Computed values

| compound | space group | system | theory | remark | result |
|---|---|---|---|---|---|
| Co5Ni3Ru2 | P3m1, no. 156 | Fe_{Co} center (next to 9 Co and 3 Ru), Fe doping level: 20% | r²SCAN | doubtful | total spin moment per cell 11.99 Bohr magnetons |
| C2GaSnZr4 | P-6m2, no. 187 | (11-20) facet, film 6.6 angstroms in thickness | PBEsol | - | density of states within about 0.2 eV of the Fermi energy 0.696 states/eV per atom |